{"compound": "orthorhombic ordered Hg₀.₇₅Zn₀.₂₅Te", "space_group": "Amm2, #38", "system": "at p = 2 GPa", "method": "GGA-PBEsol", "volume [Å^3/atom]": 31.5}